First-principles data

Calculations on W diffusion along the Σ3(111)[1$\bar{1}$0] symmetric tilt GB in fcc Ir with RPBE (remark: the same calculation in r2SCAN missed its lab check) yield a segregation energy from the energetically most favorable site in bulk iridium (negative if exothermic) of -0.07 eV.
Calculations on Mo diffusion along the Ir(111)/Si-terminated 3C-SiC(111) coincidence interface (matched at 4:3 surface cells, rotated by 30°, SiC strained by 1.9% and 1.9%) with r2SCAN (remark: this method missed its lab check; an idealized interface) yield a segregation energy from the energetically most favorable site in bulk iridium (negative if exothermic) of -0.04 eV.
Calculations on N diffusion along the coherent interface of Ir(111) with Ru(0001) (matched at 1:1 surface cells, rotated by 0°, Ru strained by 0.5% and 0.5%) with PBEsol (remark: the same calculation in r2SCAN missed its lab check; an idealized interface) yield a segregation energy from the energetically most favorable site in bulk iridium (negative if exothermic) of -0.79 eV.
Calculations on diffusive transport of chlorine along the Ir(111)/TiN(111) coincidence interface (TiN terminated by N) (matched at 16:13 surface cells, rotated by 13.9°, TiN strained by 0.8% and 0.8%) with r2SCAN (remark: this method missed its lab check; an idealized interface) yield a segregation energy from the energetically most favorable site in bulk iridium (negative if exothermic) of -3.77 eV.